compound  case  functional  remark  result
reaction Rh(C2H4)2(Cp)* → Rh(C2H4)(Cp)* + C2H4* on Rh(111) precovered with 5.1 H per nm²  in-plane cell area 1.57 nm²  r²SCAN+rVV10//rev-vdW-DF2  the same calculation in rev-vdW-DF2 missed its lab check on clean surfaces' barriers; a lower path, on which other bonds change too, may exist; only an estimate, as no saddle converged; the slab's lower magnetic state isn't used  activation barrier from the adsorbed reactant 1.33 eV; energy of the transition state less that on the clean surface, both relative to the gas -0.22 eV
reaction Al(Me-amd)(CH3)* → Al(CH3)* + Me-amd* on Ru(0001)  Me-amd: N,N'-dimethylacetamidinate  r²SCAN+rVV10//rev-vdW-DF2  the same calculation in rev-vdW-DF2 missed its lab check  activation barrier from the adsorbed reactant 0.42 eV
the reaction CH3CH2C* → CH3CHC* + H* on Ni(111)  -  optB88-vdW//rev-vdW-DF2  the same calculation in rev-vdW-DF2 missed its lab check  activation barrier from the adsorbed reactant 0.90 eV
the reaction Mo(NH3)Cl* → Mo(NH2)Cl* + H* on Mo/N-terminated β-Mo2N(001)  -  RPBE//rev-vdW-DF2  -  activation barrier from the adsorbed reactant 0.88 eV
the reaction CH3N* → CH2N* + H* on Mo(110)  -  rev-vdW-DF2  this method missed its lab check  activation barrier from the adsorbed reactant 0.48 eV
bond cleavage in adsorbed SiClI₂ yielding SiClI* + I* on the Mo/Si termination of tetragonal MoSi₂(110)  -  r²SCAN+rVV10//rev-vdW-DF2  the same calculation in rev-vdW-DF2 missed its lab check; further bonds break past the saddle; the top lies below the separated reactants or products  activation barrier from the adsorbed reactant 0.15 eV
reaction AlH2(Me-amd)* → AlH(Me-amd)* + H* on Al/Ir-terminated IrAl(110)  Me-amd: N,N'-dimethylacetamidinate  r²SCAN+rVV10//rev-vdW-DF2  the same calculation in rev-vdW-DF2 missed its lab check; a bond is so stretched that an adsorbate may be little more than its pieces  activation barrier from the adsorbed reactant 0.18 eV
N₂H₄(a) → NH₂NH(a) + H(a) on the W(110) facet  -  RPBE//rev-vdW-DF2  -  activation barrier from the adsorbed reactant 0.62 eV; energy of the transition state relative to the gas-phase reactant -0.41 eV
cyclo[CH(SiI₃)CHCHCHCH](ads) → Cp(ads) + SiI₃(ads) on the mixed Ru/Si-terminated (110) surface of CsCl-structured RuSi  -  optB88-vdW//rev-vdW-DF2  the same calculation in rev-vdW-DF2 missed its lab check  activation barrier from the adsorbed reactant 0.70 eV; energy of the transition state relative to the gas-phase reactant -0.85 eV
loss of one H atom from adsorbed AlHBr to the Al/Sc-terminated Al₃Sc(111) surface, leaving AlBr* and H*  -  optB88-vdW//rev-vdW-DF2  the same calculation in rev-vdW-DF2 missed its lab check  activation barrier from the adsorbed reactant 0.44 eV
reaction Al(N(CH3)3)* → Al* + N(CH3)3* on Al-terminated θ-CuAl2(001)  -  rev-vdW-DF2  this method missed its lab check  activation barrier from the adsorbed reactant 0.43 eV
reaction Co(iPr-dad)2* → Co(iPr-dad)* + iPr-dad* on Si-terminated CoSi2(111)  iPr-dad: 1,4-diisopropyl-1,4-diazabutadiene  RPBE//rev-vdW-DF2  DFT didn't follow the whole path; the reactant is unbound in this method, so this means little  activation barrier from the adsorbed reactant 0.52 eV